When orthorhombic ordered Ba0.5Sr0.5TiO3 (#38) (at the lattice parameters of BaCaTi2O6) is calculated with RPBE (remark: doubtful), the hole effective mass m_h* harmonically averaged over directions is 1.520 m0. When tetragonal ordered CuCl0.8Br0.2 (#139) is calculated with DFT (PBE), the hole effective mass m_h* harmonically averaged over directions is 0.809 m0. We ran DFT (r2SCAN) on Al4N3F3 (C2) (-1% biaxial strain in the (001) plane) and found that its hole effective mass m_h* harmonically averaged over directions is 1.945 m0, its strain energy E_s is 2.454 meV atom⁻¹ and its average in-plane normal stress (+ tensile, − compressive) is -3.769 GPa. When monoclinic ZnSn2GeO4 (#8) (at p = 4 GPa) is calculated with rev-vdW-DF2, the hole effective mass m_h* harmonically averaged over directions is 2.007 m0. When orthorhombic SnGeHfSiO8 (#44) is calculated with DFT (r2SCAN), the hole effective mass m_h* harmonically averaged over directions is 1.557 m0. When trigonal Ga5AlP6 (#156) (uniaxial strain ε = -1% along [1-100]) is calculated with DFT-LDA, the hole effective mass m_h* harmonically averaged over directions is 0.251 m0. When PbFCl-type SrFBr (uniaxial strain ε = -3% along [110]) is calculated with PBE+D3(BJ) (remark: doubtful), the hole effective mass m_h* harmonically averaged over directions is 4.304 m0. When tetragonal Al2S2Te (#109) is calculated with DFT (r2SCAN), the hole effective mass m_h* harmonically averaged over directions is 1.757 m0.